{"compound": "Sc2GaAlS6", "space_group": "R3, rhombohedral", "method": "PBEsol", "volume [Å³ per atom]": 19.2}
{"compound": "Fe6Co2PtNi3", "space_group": "Pm", "system": "+1.2% biaxial strain in the (001) plane", "method": "PBE", "volume [Å³ per atom]": 11.9}